{"formula": "ordered LaGe₀.₅Si₀.₅", "sg": "Pmc2₁, orthorhombic", "xc": "r²SCAN", "ρ_calc [g cm⁻³]": 5.943, "mean nearest-neighbour (NN) spacing [Å]": 2.885, "a-axis length [Å]": 4.070, "lattice parameter b [Å]": 6.099, "unit-cell edge length c [Å]": 8.522, "average distance from the Ge site to its 2 nearest neighbors [Å]": 2.604}
{"formula": "Ba₃MgO₄", "sg": "R3̄c, rhombohedral", "xc": "GGA-PBEsol", "remark": "doubtful", "hole conductivity effective mass (directional harmonic mean) [m0]": 1.139}